According to PBE+D3(BJ), wurtzite MgTe (space group P63mc) has a mean electron mass of 0.18 electron masses.
According to LDA, KLiTa2O6 (space group #5) (-1% equibiaxial strain in (010)) has a mean electron mass of 2.46 electron masses.
According to optB88-vdW, tetragonal perovskite PbTiO3 (remark: doubtful) has a mean electron mass of 0.78 electron masses.
According to PBEsol, Hf3Si3N8 (space group #44) (4 GPa) has a mean electron mass of 0.67 electron masses.
At the r2SCAN level, BaSr2Ti3O9 (space group #164) (+2.25% equibiaxial strain in (0001)) (remark: doubtful: the result may have an error that comes from the set-up or the analysis) shows a mean electron mass of 0.63 electron masses.
At the WC level, WMoO6 (space group #11) ((001) in-plane biaxial strain of +3%, no out-of-plane cell relaxation) shows a mean electron mass of 0.78 electron masses.
At the PBEsol level, HfTiGe2O8 (space group #82) (remark: doubtful) shows a mean electron mass of 5.66 electron masses.
At the PBE+D3(BJ) level, Ga4P2AsSb (space group #111) shows a mean electron mass of 0.04 electron masses.
According to GLLB-SC, an ultrathin sheet of MgP2SnS6 (ε_biax = -0.8% in plane) has a mean electron mass of 0.65 electron masses.
According to PBEsol, Cs2Ni3P2I2 (space group #42) ((100) in-plane biaxial strain of +1%, no out-of-plane cell relaxation) has a mean electron mass of 0.78 electron masses.
According to vdW-DF-C09, Mg2SSe (space group P3m1) has a mean electron mass of 0.22 electron masses.
At the PBE level, SnSi5C6 (space group #8) (-1.2% equibiaxial strain in (001)) shows a mean electron mass of 0.29 electron masses.